A free-standing 0.98 nm diameter [001] nanowire of Cu3Al [Pmmn] (28-atom periodic unit of composition Al7Cu21, a shorter than b) was studied in RPBE on rescaled r2SCAN geometries (remark: not checked against measurements), where its energy per atom relative to the bulk crystal at 0 K equals 0.449 eV/atom and its energy relative to bulk, normalised to the nominal surface area (T = 0 K) equals 1.40 J m⁻².
Within PBEsol ΔSCF on r2SCAN geometries, a defect pair of Hf on the Zr site and an O self-interstitial in monoclinic zirconium(IV) oxide (charge +2, atom: Zr with 8 O at 2.05 to 2.29 Å, 2.3 Å from the defect) (remark: such values missed their lab check, which had only other elements) is found to have a Zr 3d core-level shift relative to the perfect crystal of 0.57 eV.
Within r2SCAN-D4/SMD//B3LYP-D4, aqueous-phase silicon–oxygen bond scission by H2F3⁻ in silicon oxynitride modeled as the Si(NH2)2(OH)-OSiH3 cluster (3 additional explicit water molecules, 1 M etchant, associative mechanism) (remark: this method missed its lab check) is found to have a free energy of the pre-reaction complex with respect to the isolated reactants at 25 °C of -8.2 kJ/mol, a free energy of the Si–F bond-forming transition state TS1 relative to the isolated reactants at 25 °C of 14.6 kJ/mol, a G(first intermediate, adduct) − G(separated reactants) at 25 °C of -46.1 kJ/mol, a relative Gibbs energy of TS2 (hydrogen transfer, 25 °C, separated reactants as zero) of -24.0 kJ/mol, a ΔG of the second intermediate vs. separated reactants (adduct, 25 °C) of -44.2 kJ/mol and a free energy of the Si–F bond-forming transition state TS3 relative to the isolated reactants at 25 °C of -24.2 kJ/mol.
An O atom (in ClMoO2; bonded to Mo, and to Ti of the surface) of reacted MoO2Cl2 (split into ClMoO2 (on O and Ti) and Cl (on Ti)) on bare rutile-phase TiO2 (110) substrate (surface concentration Γ = 0.87 nm⁻²) was studied in HSE06 ΔSCF on r2SCAN+rVV10 geometries (remark: not checked against measurements; other products may be lower), where its O 1s XPS chemical shift referenced to the O atom bonded to Mo in the free MoO2Cl2 molecule equals -1.39 eV.